First-principles data

PBEsol predicts that HfGe4SiN8 in C2/m (-1.5% uniaxial strain along [001]) has an average electron effective mass of 0.25 mₑ.
PBEsol predicts that YInAlN3 in P3m1, #156 (ε_biax = -2% in the (0001) plane) has an average electron effective mass of 0.42 mₑ.
LDA predicts that CdMnSe2 in Cm, #8 (+1.6% biaxial strain parallel to (010), zero out-of-plane strain) has an average electron effective mass of 0.14 mₑ.
PBE gives HfWO5 in I4mm, #107 an average electron effective mass of 0.46 mₑ.
r2SCAN gives tetragonal zirconia an average electron effective mass of 0.85 mₑ.
PBEsol gives In2Al2GaP5 in C2, #5 (remark: doubtful) an average electron effective mass of 0.35 mₑ.
r2SCAN+rVV10 predicts that Pb4Al2TaNbO12 in I4/mmm, #139 (remark: doubtful) has an average electron effective mass of 0.44 mₑ.
PBEsol gives Pb2Zn2SeSTe2 in P3m1, #156 an average electron effective mass of 0.31 mₑ.
LDA gives trigonal Se in P3221 (+2.4% biaxial strain in the (0001) plane, other dimensions held) an average electron effective mass of 0.08 mₑ.
PBE gives GeTiO4 in P-4m2 an average electron effective mass of 0.38 mₑ.
PBEsol predicts that a sheet of VSeTe (+3% uniaxial strain along a shortest lattice vector, other dimensions held) (remark: doubtful: the gap is so narrow that the bands may be inverted) has an average electron effective mass of 0.47 mₑ.
r2SCAN gives ordered GaP0.6As0.4 in R3m, #160 an average electron effective mass of 0.20 mₑ.